Calculated properties

When the F-43m phase of GaP with Ge-for-P substitution at 6.25% of the P positions (doping level 1.5×10²¹ cm⁻³) (periodic dopants in charge state q = 0, undoped lattice parameters from r2SCAN, w/o SOC) is calculated with TASK on r²SCAN geometries (remark: not checked against measurements), the shift on doping of the lowest level into which the valence band edge splits is -0.765 eV, the spectral weight of the lowest level into which the valence band edge splits is 14 %, the shift on doping of the second-lowest level into which the valence band edge splits is 0.344 eV and the spectral weight of the second-lowest level into which the valence band edge splits is 85 %. When the band of the wag of SiH2 bonded to C and Ge (mixed with the rock of CH3 bonded to Si; Si-C stretch of CH3 bonded to Si; one mode per cell) at the reacting site after the step SiH3CH3(g) → SiH2CH3* + H* (at neighbouring atoms of two dimers in one row (bare Ge and bare Ge)) on bare Si(001)-2×1 (in-plane cell area of 2.4 nm²) is calculated with r²SCAN+rVV10 (remark: the product may have lower forms), the harmonic wavenumber is 667 cm-1 and the harmonic wavenumber with D in place of H is 491 cm-1. We ran DFT-r2SCAN on an In atom (bonded to 6 O; 3.64 Å from the defect) at an O vacancy (charge 0; the missing O was bonded to 1 In, 1 Ga and 1 Zn; nearest metals Zn at 2.1 Å, In at 2.3 Å, Ga at 2.5 Å, Ga at 2.6 Å and Zn at 3.2 Å) in amorphous indium gallium zinc oxide with an atomic ratio of In:Ga:Zn = 3:2:1 (remark: such values missed their lab check, which had only other elements; a learned potential made the glass) and found that its quadrupole coupling C_Q of ¹¹⁵In is 216 MHz and its field-gradient asymmetry η is 0.83. When atomic Cl adsorbed on Si-terminated CoSi2(111) precovered with 0.7 iPr-dad per nm² (1.49 nm² cell, iPr-dad: 1,4-diisopropyl-1,4-diazabutadiene) is calculated with optB88-vdW//rev-vdW-DF2 (remark: the same calculation in rev-vdW-DF2 missed its lab check on clean surfaces), the adsorption energy (negative if bound) is -3.29 eV. When the dication [Ce(NCS)(H2O)7]²⁺ in water (dodecahedral, doublet, ligand bound by 1 N; ligand, in any protonation state: thiocyanate) is calculated with ωB97M-V/SMD//B3LYP-D4 with no outer waters, the HOMO energy is -8.712 eV, the LUMO energy (may be a diffuse state) is 0.198 eV, the continuum solvation energy is -1014.6 kJ/mol and the dipole moment (about the center of mass) is 23.07 D. We ran DFT-HSE06 on the (Al_Sn + Al_Sn) complex in rutile SnO2 (space group P42/mnm) (charge 0, spin 1, about C1 symmetry, nucleus: Al with 6 O at 1.84 to 2.12 Å, part of the defect, 2.12 Å from the atom with the most spin) (remark: the isotropic part lacks core polarization) and found that its isotropic ²⁷Al hyperfine coupling a is -12.7 MHz and its axial ²⁷Al hyperfine coupling b (A∥ = a + 2b) is -0.43 MHz. We ran r²SCAN on HSE06 geometries on the point defect Pd_C in diamond (C) (charge 0, spin 1, about C3v symmetry, nucleus: C with 3 C at 1.50 to 1.51 Å and 1 Pd at 1.85 Å, 1.85 Å from the atom with the most spin) (remark: in a test radical the isotropic part was over 25% off the all-electron value) and found that its isotropic ¹³C hyperfine coupling a is -6.31 MHz and its axial ¹³C hyperfine coupling b (A∥ = a + 2b) is -1.80 MHz. When gaseous Sn(MeCp)2 (name: bis(methylcyclopentadienyl)tin) is calculated with ωB97M-V without VV10//ωB97X-D3(BJ) (remark: not checked against measurements), the mean static electronic polarizability is 27.1 Å³. We ran harmonic transition-state theory on r²SCAN+rVV10//rev-vdW-DF2 on the reaction Ru(EtCp)(dmpd)* + H* → Ru(EtCp)* + Hdmpd* on Ru(10-15) (Hdmpd: 2,4-dimethyl-1,3-pentadiene, dmpd: 2,4-dimethylpentadienyl) (remark: the same calculation in rev-vdW-DF2 missed its lab check on barriers; an adsorbate's ring lies on the surface, and has nearly left its metal; the barrier may be far too high, as the path may not begin at the reactant's lowest pose; only an estimate, as no saddle converged) and found that its log10 of the backward rate constant in s⁻¹ (300 °C, per site at unit coverages) is -18.8. When Li diffusion by exchange with a vacancy in RhAl (space group Pm-3m) (Rh-substitutional, in a pair with V_Rh, rich limits at Δμi = 0 or zero vacancy formation energy, whichever is reached first, without other compounds) is calculated with RPBE on r²SCAN geometries (remark: the same calculation in r2SCAN missed its lab check; an upper bound; diffusion in real samples may be far faster), the activation energy of diffusion with equilibrium vacancies (Rh-rich) is 4.70 eV and the activation energy of diffusion with equilibrium vacancies (Al-rich) is 3.12 eV. We ran DFT-HSE06 on Ta hopping between interstitial positions in hexagonal La2O3 (path: the lowest for long-range travel within one plane, charge +2) (remark: a rival form or path lies close; the supercell may bias an open shell's anisotropy; not checked against measurements) and found that its lowest principal value of the saddle's elastic dipole less the ground state's orientation average (positive if it expands the crystal) is 8.8 eV, its middle principal value of the saddle's elastic dipole less the ground state's orientation average (positive if it expands the crystal) is 11.1 eV and its highest principal value of the saddle's elastic dipole less the ground state's orientation average (positive if it expands the crystal) is 16.7 eV. When the Pt-O pair (Pt on Ni's site and O off-centre on a vacant Ni site) in NiSi (space group Pnma) (MnP-type structure, 96-site supercell, pair separation 2.98 Å (ideal site separation 3.85 Å), 2 shared host neighbours, O coordinated by 3 Si) is calculated with DFT-r2SCAN, the change in the relaxation volume on pairing is -0.2 Å³, the largest displacement of a host atom is 0.27 Å, the Bader charge of Pt is -1.60 e, the shortest Pt-Si distance is 2.36 Å, the displacement of Pt off the lattice site is 0.05 Å and the Bader charge of O is -1.73 e. When Zn_Cu substitutional defect in amorphous Cu50Zr50 (site average) is calculated with RPBE on r²SCAN geometries (remark: not checked against measurements; a learned potential made the glass; some hops end in hardly any well; only 1 site gave a value; sites were chosen for an easy hop of the host's atom), the barrier to hop into a neighbouring Cu vacancy is 0.28 eV. We ran rev-vdW-DF2 on H2O2* decomposition to OOH* + H* over Mo(110) in the presence of coadsorbed ethylcyclopentadienyl (EtCp) at 2.3 nm⁻² (in-plane cell area 1.75 nm²) (remark: this method missed its lab check on clean surfaces' barriers; an adsorbed state may be short-lived; only an estimate, as no saddle converged; the top lies below the separated reactants or products) and found that its activation barrier from the adsorbed reactant is -0.08 eV. When an O atom (bonded to 3 In; 3.70 Å from the defect) at two interstitial H from a split H2 (charge 0; as one H on metal and a hydroxyl; the metals nearest to either H are Zn at 1.6 Å, Zn at 2.4 Å, Zn at 2.5 Å, In at 2.6 Å and In at 2.7 Å) in amorphous oxide of In and Zn in the atomic ratio 1:5 is calculated with DFT-r2SCAN (remark: such values missed their lab check; a learned potential made the glass; includes a lasting rearrangement of the glass), the quadrupole coupling C_Q of ¹⁷O is 3.52 MHz and the field-gradient asymmetry η is 0.25. When TS1 of Si-N scission by H3PO4(aq) (silicon nitride modeled as the cluster Si(NH2)2(OH)-NHSiH3) (6 further explicit waters, etchant at 1 mol/L, associative path; at this point: Si-O forms) is calculated with B3LYP-D4/C-PCM, the Si-N distance (bond to the leaving group) is 1.702 Å, the magnitude of the imaginary frequency is 96 cm-1, the Si-O distance (forming bond) is 2.356 Å and the angle between the forming bond and the bond to the leaving group is 79 degrees. We ran LC-ωPBE-D3(BJ)/SMD//B3LYP-D4 on the breaking of the Si-N bond by HF2⁻(aq) in SiN_x modeled as the cluster Si(OH)3-NHSi(NH2)3 (3 additional explicit water molecules, 1 M etchant, associative mechanism) (remark: this method missed its lab check; the change with temperature is unreliable; ωB97M-V's Si-N barriers are far below those from measured etch rates) and found that its log10 of the Eyring rate per bond in s⁻¹ (80 °C, 1 mol/L of etchant) is 2.8. When CF2 on fluorinated rutile GeO2(110) (5.6 terminal F and 5.6 bridging F per nm²) (coverage 0.93 per nm², reacted: CF3 (with F from the surface, on Ge)) is calculated with rev-vdW-DF2//r²SCAN+rVV10 (remark: not checked against measurements; depends on the slab's thickness; other products may be lower), the reactive adsorption energy from the gas (negative if exothermic) is -1.29 eV. We ran r²SCAN+rVV10 on the band of the antisymmetric deformation of CH3 bonded to Al and Hf (the lower in wavenumber of 2 such; one mode per cell) at the reacting site after the step O-H* + AlMe3 → O-AlMe2* + CH4 on hydroxylated m-HfO2(-111) surface (OH coverage: 2.3 nm⁻² terminal, 2.3 nm⁻² bridging) (in-plane cell area of 1.3 nm²) (remark: such values missed their lab check in r2SCAN+rVV10; the product may have lower forms) and found that its harmonic wavenumber is 1398 cm-1 and its harmonic wavenumber with D in place of H is 1010 cm-1. We ran HSE06 on r²SCAN geometries on an In atom (bonded to 4 O; 3.42 Å from the defect) at interstitial H (charge -1; as H on metal; nearest metals Zn at 1.6 Å, In at 2.2 Å, Zn at 2.4 Å, In at 3.1 Å and Zn at 3.1 Å) in amorphous In-Zn oxide (In:Zn = 1:2) (remark: such values missed their lab check, which had only other elements; a learned potential made the glass; usually not the lowest form at this charge) and found that its quadrupole coupling C_Q of ¹¹⁵In is -185 MHz. When a perovskite SrZrO3 supercell of 8 formula units with 2 Sr replaced by Na and 1 O removed (min-energy config. found, stress = 0, SG Pm, axes apc ≤ bpc ≤ cpc) is calculated with DFT (LDA) (remark: not checked against measurements; the cell is polar, so this may be a frozen ferroelectric's response; includes local shifts around the defects), the ionic polarization from formal charges is 7.4 μC/cm². We ran DFT-r2SCAN on an In atom (bonded to 5 O; to 6 O without the defect; 2.61 Å from the defect) at an O vacancy (charge +2; the missing O was bonded to 3 In and 1 Zn; nearest metals Zn at 2.0 Å, In at 2.2 Å, In at 2.6 Å, Zn at 2.8 Å and In at 3.2 Å) in amorphous indium gallium zinc oxide with an atomic ratio of In:Ga:Zn = 2:1:2 (remark: not checked against measurements; a learned potential made the glass; without the cell's charged background, about 0.2 eV higher per unit of positive charge; with the core hole its sign may differ) and found that its initial-state In 1s binding-energy shift (relative to its element's mean in the defect-free film) is -0.17 eV and its initial-state In 1s binding-energy shift (relative to the same atom without the defect) is 0.23 eV. When the band of the Hf-O stretch of O bonded to C and Hf (mixed with the rock of CH3 bonded to C; skeletal bend at CH bonded to two C and O; 2 modes per cell) at the reacting site after the step O-H* + Hf(OiPr)4 → O-Hf(OiPr)3* + iPrOH on α-cristobalite SiO2(101) with 4.9 single silanols per nm² (1.6 nm² cell) is calculated with rev-vdW-DF2 (remark: such values missed their lab check in r2SCAN+rVV10; the product may have lower forms), the harmonic wavenumber (intensity-weighted mean) is 556 cm-1. We ran TASK on r²SCAN+rVV10 geometries on HfS2:Ta (space group P-3m1) with Ta substituting 11.1% of Hf, [Ta_Hf] = 1.7×10²¹ cm⁻³ (periodically doped bulk layered solid, neutral dopants, cell held at the pristine r2SCAN+rVV10 size and shape, no spin-orbit interaction) (remark: not checked against measurements; its carriers are neither clearly free nor bound) and found that its theoretical mean energy of the majority-spin impurity band in the gap (above the valence band edge) is 1.76 eV, its theoretical bottom of the majority-spin impurity band in the gap (above the valence band edge) is 1.45 eV, its theoretical top of the majority-spin impurity band in the gap (above the valence band edge) is 2.05 eV, its filling of the majority-spin impurity band in the gap is 33 %, its share on Ta of the majority-spin impurity band in the gap is 54 % and its share on Ta's neighbors of the majority-spin impurity band in the gap is 16 %.